* lithium barium arsenide Li4Ba3As4 (Immm, no. 71): HSEsol heat of formation -1.09 eV/atom